Computed values

vapor-phase conversion of RhF6 and Ga(CH3)3 into Rh(CH3)F5 and Ga(CH3)2F by exchange of ligands / ωB97X-D3(BJ) / Rh–F interatomic distance for the bond that reacts in the first reactant: 1.81 angstrom / Mayer bond order of the first reactant's reacting rhodium–fluorine bond: 0.90 / Hirshfeld charge of Rh in the first reactant: 1.05 e / separation between the Ga and C atoms of the second reactant's reacting bond: 1.97 angstrom / Mayer's bond order for the reacting gallium-carbon bond in the second-listed reactant: 1.03 / Hirshfeld (stockholder) charge of gallium in the second reactant: 0.52 e
4H-silicon carbide (#186), vacancy–P complex (VC–PSi), 4H polytype, charge +2, C3v symmetry / HSE06 at r2SCAN's lattice / average distance between the defect P atom and 3 neighboring C atoms: 1.814 angstrom
hydroxylated α-cristobalite SiO2(101) (single silanols, 4.9 OH/nm²), band of the O-H stretch of hydrogen-bonded OH bonded to Si (one mode per cell) at the reacting site before the step O-HfCl3* + H2S → O-HfCl2(SH)* + HCl (earlier: HfCl4 binds at O-H and loses Cl as HCl), 1.6 nm² cell / r2SCAN+rVV10 (remark: such values missed their lab check in r2SCAN+rVV10) / harmonic wavenumber: 3634 cm-1 / harmonic wavenumber ν̃ of the deuterated analogue (D instead of H): 2647 cm-1
monoclinic hafnia (#14), Sn–Nb complex (SnHf–NbHf), in its lowest form at each charge / DD-r2SCAN (remark: the supercell may bias an open shell's anisotropy; not checked against measurements) / minimum principal component of the elastic dipole tensor for q = 0 (positive = expansive): -4.3 eV / intermediate principal elastic dipole component, charge 0 (sign convention: positive = expansive): -2.9 eV / P1 in the 0 charge state (elastic dipole principal values ordered P1 ≥ P2 ≥ P3, positive for dilatation of the crystal): 0.3 eV
Cu (Fm-3m), cleavage through a sheet of Ti on Cu sites in the (100) plane, 3.92 Ti per nm² or 1 per 4 primitive cells of the plane, neutral cell, cut between atomic planes 1.79 Å apart / DFT-r2SCAN / decohesion energy for complete rigid separation: 3.709 J m⁻²
NO adsorbed on bare wurtzite ZnO(10-10), coverage 0.75 per nm², intact / r2SCAN+rVV10 / surface preparation energy (distortion to the adsorption geometry): 0.10 eV / ΔE_def of the adsorbate: 0.00 eV / interaction energy between the distorted adsorbate and distorted surface: -0.70 eV / adsorption energy contribution from nonlocal vdW correlation: -0.13 eV / change in zero-point energy upon adsorption: 0.04 eV / highest harmonic ν̃ of the adsorbate: 1874 cm-1
elementary step Mo(HBr)(NH)Br3* → Mo(NH)Br3* + HBr* on the Mo/N termination of β-Mo2N(001) / harmonic transition-state theory on optB88-vdW//rev-vdW-DF2 (remark: the same calculation in rev-vdW-DF2 missed its lab check on barriers) / log10 of the forward rate coefficient in s⁻¹ at 200 °C: 4.9 / log10 of the forward rate coefficient in s⁻¹ at 300 °C: 6.4 / log10 of the forward rate coefficient in s⁻¹ at 400 °C: 7.5
β-Si3N4(0001) (NH2: 6.0 nm⁻², NH: 6.0 nm⁻²), band of the antisymmetric Si-N stretch of NH bonded to two Si (one mode per cell) at the reacting site after the step N-H* + SiH3(NiPr2) → N-SiH3* + HNiPr2, 1.5 nm² cell / rev-vdW-DF2 (remark: not checked against measurements; the product may have lower forms) / IR intensity per cell with the field normal to the surface: 56 km/mol
hexagonal lanthana, Ni substitutional on La (NiLa), net spin 2 μB at charge -1 and 1 μB at charge -2, in a metastable form at charge -2 / DFT-r2SCAN (remark: it has rearranged away from the named sites; one vibration describes it poorly; the host also self-traps holes; such values missed their lab check) / luminescence band width at 0 K for capture of a hole by the defect with charge -2: 0.38 eV
In at the Ru(0001)/O-terminated α-quartz SiO2(0001) coincidence interface, substituting for Ru 0.1 Å from the interface plane, one solute atom per 0.82 nm², matched at 13:4 surface cells, rotated by 13.9°, SiO2 strained by -0.9% and -0.9% / DFT-r2SCAN (remark: not checked against measurements; an idealized interface, with no sites tried inside the SiO2) / ΔE_seg (bulk Ru substitutional reference, negative = exothermic segregation): -1.43 eV
amorphous In-Zn oxide (In:Zn = 2:1), O atom (bonded to 1 In and 3 Zn; to 1 In and 2 Zn without the defect; 3.21 Å from the defect) at two interstitial H from a split H2 (charge 0; as one H on metal and a hydroxyl; the metals nearest to either H are Zn at 1.6 Å, Zn at 1.7 Å, In at 2.6 Å, Zn at 2.6 Å and In at 2.6 Å) / HSE06 on r2SCAN geometries (remark: such values missed their lab check; a learned potential made the glass; the sign means little, as η is near 1) / nuclear quadrupole coupling constant C_Q of ¹⁷O: 2.17 MHz
CH3CH(CH3)NCCH2 adsorbed on Al/Cu-terminated η2-CuAl(001) (axes b < c < a) / RPBE//rev-vdW-DF2 (remark: the same calculation in rev-vdW-DF2 missed its lab check on binding energies) / Gibbs adsorption energy within the harmonic approximation at 200 °C and 10 Pa: 0.00 eV / Gibbs adsorption energy within the harmonic approximation at 300 °C and 10 Pa: 0.31 eV / Gibbs adsorption energy within the harmonic approximation at 400 °C and 10 Pa: 0.61 eV
bilayer of MoSiGeN4 (N-Si-N-Mo-N-Ge-N from the bottom) midway between AbBcBbA BcCaCcB and AbBcBbA CaAbAaC stacking, sites lettered from the bottom, anions in capitals / HSE06-D3(BJ) on r2SCAN+rVV10 geometries (remark: not checked against measurements; sensitive to the layer spacing, which this method didn't relax) / stacking energy relative to AbBcBbA BcCaCcB: 15.70 meV per unit cell
wurtzite AlN (P63mc), B on Al's site next to Mg on Al's site, charge +1, spin 1, about Cs symmetry, nucleus: Al with 4 N at 1.87 to 1.91 Å, 5.88 Å from the atom with the most spin, mean of 2 alike / PBEsol on HSE06 geometries / ²⁷Al CQ: 4.44 MHz / Voronoi spin population of the atom: -0.001 electrons
Ge/Si(001)-2×1 with its top layer made of Ge and nothing else adsorbed, reaction SbH* → Sb* + H* (decomposition of an adsorbed fragment; the group's H moves to a surface Ge atom that is two bonds from its site) bridging the two atoms of one dimer (Ge and Ge), 2.36 nm² cell / rev-vdW-DF2//r2SCAN+rVV10 (remark: r2SCAN+rVV10 missed its lab check on barriers; a spin crossing wasn't calculated; the path was followed in a higher electronic state) / Ea: 0.71 eV / Ea (reverse): 0.49 eV
subsurface interstitial H under the Si/Ti-terminated Ti5Si3(0001) surface, 2.1 H atoms/nm², most stable site 2.15 to 4.3 Å deep / rev-vdW-DF2 / maximum host-atom displacement: 0.02 angstrom / host deformation energy: 0.00 eV